First-principles data

SnCdTe2 in R-3m, (11-20) surface, 6.5 Å film by PET-MAD-S 1.6 (machine-learned potential) => surface energy 0.38 J/m^2
(11-20) trigonal TiCuAl surface in P3m1, 6.9 Å thick film by rev-vdW-DF2 (remark: doubtful: it includes the strain energy of another functional's geometry) => surface energy 1.59 J/m^2
CoNiGe2 in Pmc21, (010) surface, 5.9 Å film by DFT (r2SCAN) => surface energy 2.04 J/m^2
(11-20) rhombohedral YAlN₂ surface in R-3m, 8.0 Å thick film by DFT (PBEsol) => surface energy 2.17 J/m^2
(1 0 0) orthorhombic Ni₂InBi surface in Pmn2₁, 6.0 Å thick film by DFT (r2SCAN) (remark: doubtful: it includes the strain energy of another functional's geometry) => surface energy 0.95 J/m^2
Ga4AlP2As3 in R3m, (11-20) surface, 7.8 Å film by AM05 (remark: doubtful: it includes the strain energy of another functional's geometry) => surface energy 0.68 J/m^2
(0 0 1) orthorhombic TiO₂ surface in Pnma, 13.5 Å thick film by DFT (PBE) (remark: doubtful: it includes the strain energy of another functional's geometry) => surface energy 0.65 J/m^2; vs measured: TiO2 (rutile, P42/mnm): mean surface energy = 2.2 J/m² (surface enthalpy)
rock-salt RbCl in Fm-3m, (001) surface, 19.6 Å film by PBE+D3 (remark: doubtful: it includes the strain energy of another functional's geometry) => surface energy 0.20 J/m^2
(1 1 0) monoclinic ordered Na₀.₅Li₀.₅O₂ surface in P2/m, 7.6 Å thick film by PBE+D3(BJ) (remark: doubtful: it includes the strain energy of another functional's geometry) => surface energy 0.37 J/m^2
(0 1 0) monoclinic LiMg₂Sn surface in Cm, 5.0 Å thick film by MACE-MPA-0 (machine-learned potential) => surface energy 0.56 J/m^2
(11-20) wurtzite AlP surface in P6₃mc, 11.7 Å thick film by PBE+rVV10L (remark: doubtful: it includes the strain energy of another functional's geometry) => surface energy 0.96 J/m^2
(0 1 0) orthorhombic Ca₂AgGa surface in Amm2, 4.1 Å thick film by DFT (PBEsol) => surface energy 0.73 J/m^2